Simulation summary

crystal  symmetry  case  experimental value  method  result
tetragonal sodium manganese antimonide NaMnSb  P4/nmm  spins: c  -  r2SCAN with spin-orbit coupling  E_inv (r2SCAN, negative for inverted bands) 1.24 eV
orthorhombic boron trioxide  Pbcn  -  B2O3 (amorphous): density 1.844 g/cm³ (298 K, glass, 18-25 C); B2O3 (hexagonal, P3121): cohesive energy 6.4718 eV per atom (0 K)  r2SCAN  theoretical density 3.09 g/cc; decomposition energy (negative if stable) 23 meV/atom; atomization energy per atom 6.70 eV atom⁻¹
tetragonal RbCrF3 perovskite  I4/mcm  -  -  r2SCAN+U  max. atomic moment 3.10 μ_B; spontaneous magnetization 0.00 T
rhombohedral F3 Na3 O3 W1  R3  -  -  r2SCAN+rVV10  magnetization M 0.00 μB/atom